Calculated properties

We ran HSE06-D3(BJ)//r2SCAN+rVV10 on the reaction Si-H* + Al2Me6 → Si-Al2Me5* + CH4 (ligand exchange on a hydrogen-ended surface) on Si(100)-(2×1), with one H on each dimer atom (1.18 nm² cell) (remark: its k-points omit Γ, so the gap may be too wide) and found that its calculated gap of the thin slab with its surface states (before the step) is 2.12 eV, its highest occupied level of the slab (before the step, relative to vacuum) is -5.50 eV, its lowest unoccupied level of the slab (before the step, relative to vacuum) is -3.38 eV, its calculated gap of the thin slab with its surface states (at the transition state) is 2.11 eV, its calculated gap of the thin slab with its surface states (after the step, with any gaseous product gone) is 2.13 eV and its highest occupied level of the slab (after the step, with any gaseous product gone, relative to vacuum) is -5.18 eV.
When Al on Zr's site next to W on Hf's site in HfZrO4 [Pc] (polar orthorhombic phase, Hf and Zr in alternate (001) planes, charge 0, spin 1/2, about C1 symmetry, nucleus: W with 7 O at 1.91 to 2.25 Å, part of the defect and with the most spin) is calculated with DD-PBE0 on HSE06 geometries, the net spin on the atom (in its Voronoi cell) is 0.744 electrons.
When substitutional Ag on the Ga site in luzonite-type Ga3AlAs4 (alloy with ordered site occupancies) is calculated with DD-RSH-CAM (remark: a charge may not be stable), the zero phonon line (electron capture at charge -1) is 1.10 eV, the relaxation energy (electron capture at charge -1) is 0.11 eV, the mean phonon energy (electron capture at charge -1) is 26 meV, the lower bound on the Huang Rhys factor (electron capture at charge -1) is 4.2, the classical barrier to nonradiative capture (electron capture at charge -1) is 2.24 eV and the emission peak if radiative (electron capture at charge -1) is 0.99 eV.
When the reaction O-GeH3* + NH3 → O-GeH2(NH2)* + H2 (co-reactant's ligand exchange; following O-H* + Ge2H6 → O-GeH3* + GeH4; the grafted Ge is bonded to one O of the surface; GeH3 = germyl) on α-cristobalite SiO2(101) at a hydroxyl coverage of 4.9 nm⁻² (one OH per silanol Si) (cell area 1.63 nm²) is calculated with r2SCAN+rVV10, the lower bound on the transition state's imaginary frequency is 834 cm-1.
When a Ga atom (bonded to 5 O; 3.28 Å from the defect) at interstitial H (charge -1; as H on metal; nearest metals Ga at 1.5 Å, Ga at 2.6 Å, Ga at 2.6 Å, In at 2.9 Å and Zn at 3.2 Å) in amorphous phase of In-Ga-Zn-O with 1:4:1 cation stoichiometry is calculated with LAK on r2SCAN geometries (remark: such values missed their lab check; a learned potential made the glass; usually not the lowest form at this charge; includes a lasting rearrangement of the glass), the quadrupole coupling C_Q of ⁷¹Ga is -20.4 MHz.
When dissociation of adsorbed Ir(hfac)(CO)2 into adsorbed Ir(CF3C(O)CC(CF3)O)(CO)2 and adsorbed H on Ir(111) carrying 6.2 preadsorbed CH3 per nm² (1.61 nm² cell, hfac: hexafluoroacetylacetonate) is calculated with RPBE//rev-vdW-DF2 (remark: the barrier may be too high, as the path starts above the reactants' lowest state; the reactant is unbound in this method, so this means little), the activation barrier from the adsorbed reactant is 3.86 eV.
When W(NtBu)2(NMe2)2 adsorbed on bare rutile TiO2(110) (coverage 0.65 per nm², intact) is calculated with r2SCAN+rVV10 (remark: not checked against measurements; partly dissociated, with a bond stretched by over 18%; depends on the slab's thickness; at best metastable, as a reacted form is lower in r2SCAN+rVV10), the adsorption energy (negative if bound) is -1.92 eV.
When a V adatom on Rh(100) is calculated with r2SCAN+rVV10 (remark: this method missed its lab check on metal adatoms; the program warned about an electronic state), the adsorption energy from the free atom (negative if bound) is -5.569 eV.
We ran r2SCAN+rVV10 on lithium-doped tetragonal Hf0.5Zr0.5O2 (space group P42/nmc) with Li on 6.25% of its cation sites and compensating vacancies on 4.69% of its O sites (stress-free, Hf15Zr15Li2O61 SQS supercell, one configuration) (remark: the tetragonal cell is distorted, and is tetragonal only on average; nearer to cubic than to tetragonal) and found that its mean Bader charge of Li is 0.91 e, its mean Bader charge of Hf is 2.73 e, its mean Bader charge of Zr is 2.69 e and its mean Bader charge of O is -1.36 e.
We ran PBEsol ΔSCF on r2SCAN geometries on Ca on Ga's site next to F on N's site in wurtzite GaN [P63mc] (charge +1, atom: F with 3 Ga at 2.13 to 2.23 Å and 1 Ca at 2.22 Å, part of the defect) (remark: such values missed their lab check, which had only other elements) and found that its core-level F 1s binding-energy shift (relative to F on N's site at charge +2) is -0.13 eV.
We ran r2SCAN+rVV10 on a theta-Al2O3 (001) slab model (space group C2/m, 6 cation layers, no substrate) (1 added peroxo O on every face per 34 Å² cell, 2×1 surface cell, indices w.r.t. the 11.8 × 2.9 × 5.6 Å cell) (remark: not checked against measurements) and found that its energy change from the bare film (per O added as a peroxide, taking up O2, negative if favorable) is -0.678 eV and its change in ionisation energy from the bare film (from the bulk band edge, mean of both faces) is -2.53 eV.
When the gas-phase ligand exchange Cu(dmap)2 + Al(CH3)3 → Cu(dmap)(CH3) + Al(dmap)(CH3)2 (dmap: 1-dimethylamino-2-propoxide) is calculated with r2SCAN-D4//ωB97X-D3(BJ) (remark: not checked against measurements), the activation enthalpy at 298 K (from separated reactants, doublet path) is -63.1 kJ/mol.
When a Ga atom (bonded to 4 O at 1.79 to 1.88 Å) in amorphous phase of In-Ga-Zn-O with 2:1:3 cation stoichiometry (melt-quench model no. 4, without defects) is calculated with LAK on r2SCAN geometries (remark: such values missed their lab check; a learned potential made the glass), the quadrupole coupling C_Q of ⁷¹Ga is -13.4 MHz.
We ran HISS on a Si dangling bond (backed by three O) near the interface of SiO2 on Si(110) (4.3 Å into the amorphous SiO2 from interface 2, total charge 0, reaction: Si• + H2O → Si-OH + H) (remark: one path at one site in one model; an end point may not be fully relaxed; more than one step, with one saddle converged; the path dips below its start; not checked against measurements) and found that its forward barrier is 0.34 eV.
When an O atom (bonded to 2 In and 1 Zn; 3.19 Å from the defect) at two interstitial H from a split H2 (charge 0; as one H on metal and a hydroxyl; the metals nearest to either H are Zn at 1.7 Å, Zn at 1.8 Å, In at 2.7 Å, Zn at 2.7 Å and Zn at 2.7 Å) in amorphous phase of In-Ga-Zn-O with 5:1:6 cation stoichiometry is calculated with LAK on r2SCAN geometries (remark: such values missed their lab check; a learned potential made the glass), the quadrupole coupling C_Q of ¹⁷O is 4.18 MHz.
When the gas-phase reaction of SnCl4 with CH3CH(CH3)OH to form Sn(CH3CH(CH3)O)Cl3 by proton transfer and HCl elimination is calculated with ωB97X-D3(BJ), the Sn-Cl distance (reacting bond in the first reactant) is 2.28 Å, the Sn-Cl Mayer bond order (reacting bond in the first reactant) is 1.04, the Hirshfeld charge on the Sn in the first reactant is 0.56 e, the H-O distance (reacting bond in the second reactant) is 0.96 Å and the H-O Mayer bond order (reacting bond in the second reactant) is 0.98.
We ran r2SCAN-D4//ωB97X-D3(BJ) (ωB97X-V for some structures) on the reactant complex of the gas-phase ligand exchange Mo(N(CH3)2)4 + AlCl3 → Mo(N(CH3)2)3Cl + Al(N(CH3)2)Cl2 (in the singlet electronic state) (remark: not checked against measurements; spin-contaminated) and found that its enthalpy at 298 K relative to the separated reactants is -180.0 kJ/mol.
We ran r2SCAN on r2SCAN+rVV10 geometries on one He atom in a-GeSe (at one cell's bottleneck, in a ring of 11 Ge and 8 Se atoms, centred 2.29 Å from the nearest atom of the undisturbed glass, closest contact He to Ge 2.53 Å) (remark: not checked against measurements; a learned potential made the glass) and found that its barrier to permeation (highest point of the easiest path through the glass, relative to the free gas) is 0.78 eV and its barrier to diffusion (highest point of the easiest path through the glass, relative to the lowest site) is 0.66 eV.
We ran r2SCAN+rVV10//rev-vdW-DF2 on Ni(CH2CHCH2)2 adsorbed on a silicon-terminated NiSi2(111) slab precovered with 7.8 chlorine atoms per nm² (supercell area of 1.15 nm²) (remark: the same calculation in rev-vdW-DF2 missed its lab check on clean surfaces; it may split as it lands; it binds differently on the clean surface) and found that its change in adsorption energy from the clean surface (positive if weaker) is 2.54 eV.
We ran r2SCAN on VSi2 [P6222] (C40 structure, in tension along [0001], other stresses relaxed) and found that its Young's modulus (at small strain) is 438 GPa.
When Zn on Hf's site near the interface of amorphous HfO2 on amorphous InGaZnO4 (2.6 Å into the amorphous HfO2 from interface 2, at a site bonded to 6 O, Fermi level at the VBM of amorphous InGaZnO4, against hcp Zn and hcp Hf) is calculated with HISS (remark: one site in one model; includes a wider rearrangement of the stack; not converged with the cell's size; a hybrid's energy for a metal is a doubtful reference; not checked against measurements), the formation energy (charge +2) is 6.11 eV and the formation energy (charge +1) is 7.03 eV.
We ran r2SCAN+rVV10 on the Ir(111)/Pca2_1-Hf0.5Zr0.5O2(111)/Ir(111) junction in short circuit (6 cation planes thick, ordered alloy, fcc Ir strained to fit the film, abrupt single-domain model, polarization counted from cubic fluorite, polarized from bottom to top, with one O vacancy just above cation plane 5 from the bottom (by its place in the cubic fluorite), on a site that is threefold in the bulk, one per 45 Å², neutral cell, planes counted from the interface that the polarization points away from) (remark: not checked against measurements; the vacancy moved to another sort of site, and these values are for that one) and found that its defect-induced band shift relative to the Fermi level in cation plane 1 is -0.01 eV, its defect-induced band shift relative to the Fermi level in cation plane 2 is -0.01 eV, its defect-induced band shift relative to the Fermi level in cation plane 3 is -0.02 eV, its defect-induced band shift relative to the Fermi level in cation plane 4 is -0.03 eV, its defect-induced band shift relative to the Fermi level in cation plane 5 is -0.09 eV and its defect-induced band shift relative to the Fermi level in cation plane 6 is 0.01 eV.
When substitutional S on the Te site in freestanding 2H-WTe2 monolayer is calculated with HSE06 (remark: not checked against measurements), the formation energy when neutral (from α-S and solid Te) is -1.03 eV.
We ran ωB97X-D3(BJ) on the gas-phase protolysis Ta(CH3)3Cl2 + HCl → Ta(CH3)2Cl3 + CH4 and found that its activation entropy at 298 K and 1 bar (from separated reactants, singlet path) is -151.0 J/(mol K) and its zero-point contribution to the activation enthalpy (from separated reactants, singlet path) is 4.2 kJ/mol.
We ran binary-encounter-Bethe (BEB) theory on Hartree-Fock orbitals with an ωB97M-V threshold on gaseous La(OH)(OEt)2 (name: diethoxo(hydroxo)lanthanum) (remark: not checked against measurements) and found that its total electron-impact ionization cross section at 70 eV is 21.6 Å², its total electron-impact ionization cross section at 100 eV is 21.4 Å², its total electron-impact ionization cross section at 200 eV is 17.4 Å², its total electron-impact ionization cross section at 500 eV is 10.4 Å² and its total electron-impact ionization cross section at 1000 eV is 6.36 Å².
When Zn on Al's site in wurtzite AlN [P63mc] (charge 0, spin 1/2, about C3v symmetry, nucleus: Al with 4 N at 1.89 to 1.90 Å, 2.89 Å from the atom with the most spin) is calculated with HSE06 (remark: the isotropic part lacks core polarization), the principal ²⁷Al hyperfine value (smallest in size) is 6.12 MHz, the principal ²⁷Al hyperfine value (middle in size) is 6.12 MHz and the principal ²⁷Al hyperfine value (largest in size) is 7.31 MHz.
We ran r2SCAN on an O vacancy with added N near the interface of amorphous Al2O3 on amorphous InGaZn4O7 (2.2 Å into the amorphous InGaZn4O7 from interface 1) (remark: one site in one model; a lower structure may be missing; the defect moves or rebonds away from this site; includes a wider rearrangement of the stack; not checked against measurements) and found that its binding energy (positive if bound) relative to a free N atom (Fermi level at the VBM of amorphous InGaZn4O7) is 4.19 eV.
When AlH2Cp adsorbed on Al/Cu-terminated η2-CuAl(001) (axes b < c < a) is calculated with rev-vdW-DF2 (remark: this method missed its lab check), the formation energy (against AlH2Cp(g)) is -2.15 eV and the formation energy (against Al(s), CH4(g) and H2(g)) is 4.43 eV.
We ran r2SCAN on a vacancy neighboring an interstitial N atom in Al [Fm-3m, no. 225] (remark: not checked against measurements) and found that its formation energy relative to that of N's most stable site is 1.00 eV.
We ran RPBE//rev-vdW-DF2 on the reaction HCl* → Cl* + H* on Al/Rh-terminated RhAl(110) precovered with 6.9 Cl per nm² (1.01 nm² cell) (remark: the clean surface's value is doubtful) and found that its energy of the transition state less that on the clean surface, both relative to the gas is 0.31 eV.
When the gas-phase reaction V(N(CH3)2)4 + HCOOH → V(N(CH3)2)3(HCOO) + HN(CH3)2 is calculated with transition-state theory with Eckart tunneling on r2SCAN-D4//ωB97X-D3(BJ) (remark: the same calculation in ωB97M-V missed its lab check on rates; overstated, as the saddle lies below the reactants), the log10 of the rate constant in cm³ molecule⁻¹ s⁻¹ (100 °C, high-pressure limit) is -10.5, the log10 of the rate constant in cm³ molecule⁻¹ s⁻¹ (200 °C, high-pressure limit) is -11.4, the log10 of the rate constant in cm³ molecule⁻¹ s⁻¹ (300 °C, high-pressure limit) is -12.1 and the log10 of the rate constant in cm³ molecule⁻¹ s⁻¹ (400 °C, high-pressure limit) is -12.5.
When a substitutional Hf atom in C [Fd-3m, no. 227] (charge +1, spin 1/2, about Cs symmetry, nucleus: C with 4 C at 1.51 to 1.55 Å, 2.22 Å from the atom with the most spin, mean of 2 alike) is calculated with PBEsol on HSE06 geometries, the isotropic ¹³C hyperfine coupling a is 19.3 MHz, the axial ¹³C hyperfine coupling b (A∥ = a + 2b) is 4.05 MHz and the net spin on the atom (in its Voronoi cell) is 0.031 electrons.